{"formula": "AsLa3Se3 (10-14)", "sg": "R3c", "xc": "r2SCAN+rVV10", "surface energy [J/m²]": 0.99}
{"formula": "AlSbO4", "sg": "I41md", "xc": "G0W0 from r2SCAN", "calculated excess of the least direct gap over the band gap by G0W0, before the exciton [eV]": 0.00}
{"formula": "LaAsS", "sg": "Pnma", "xc": "r2SCAN+rVV10", "density [g/cm³]": 5.74, "energy above competing phases [meV/atom]": -101, "cohesive energy [eV/atom]": 5.38, "states at Fermi level [per eV per atom]": 0.00}
{"formula": "Mg4MnTaN6", "sg": "Fdd2", "case": "(010) surface, slab: large", "xc": "r2SCAN", "adsorption energy of Cl by r2SCAN [eV]": -0.19}